Calculated properties

With r2SCAN+rVV10, we obtain for the band of the rock of NH2 bonded to Hf (mixed with the Hf-N stretch of NH2 bonded to Hf; 2 modes per cell) at the reacting site after the step O-HfBr3* + NH3 → O-HfBr2(NH2)* + HBr (earlier: HfBr4 binds at O-H and loses Br as HBr) on Q³ α-cristobalite SiO2(101) surface (4.9 SiOH nm⁻²) (1.6 nm² supercell) (remark: such values missed their lab check in r2SCAN+rVV10; the product may have lower forms; less sure, as it couples to atoms that were held) a harmonic wavenumber (intensity-weighted mean) of 598 cm-1 and a harmonic wavenumber with D in place of H of 491 cm-1.